Simulation summary

At the DFT-r2SCAN level, a germanium substitutional on nitrogen (Ge_N) in GaN (charge -1, atom: Ga with 3 N at 1.96 Å and 1 Ge at 2.21 Å, 2.2 Å from the defect) shows a QTAIM atomic charge of Ga in the ground state of 1.24 e and a Ga Bader charge variation ΔQ with respect to the perfect lattice of -0.37 e.

According to DFT-r2SCAN, vanadium (V, which isn't a vacancy) on Ga's site in beta-Ga2O3 (C2/m) (charge +2, on the Ga site with 4 O at 1.84 to 1.87 Å, atom: Ga with 4 O at 1.82 to 1.93 Å, 3.1 Å from the defect) has a QTAIM atomic charge of Ga in the ground state of 1.92 e and a Ga Bader charge variation ΔQ with respect to the perfect lattice of 0.01 e.

According to DFT-r2SCAN, the nitrogen–oxygen complex (N_As–O_As) in AsGa (charge +1, atom: Ga with 1 N at 1.97 Å and 2 As at 2.45 Å, 2.0 Å from the defect) has a QTAIM atomic charge of Ga in the ground state of 0.88 e and a Ga Bader charge variation ΔQ with respect to the perfect lattice of 0.21 e.

At the r2SCAN on r2SCAN+rVV10 geometries level, a surface Ga atom (bonded to 3 O, and to F of the adsorbate; 1.3 Å below the adsorbate-free surface's top heavy atom) beside reacted F2 (split into F (on Ga and Zn) and F (on Ga)) on amorphous InGaZnO4 with 6.9 OH groups/nm² (surface concentration Γ = 0.86 nm⁻²) (remark: one small patch, and a learned potential made the glass; the surface is metastable, as it has a lower form; other products may be lower) shows a Q_Bader of Ga (ground state) of 1.96 e and a Bader charge on Ga in the core-hole state, including the charge of the hole of 2.36 e.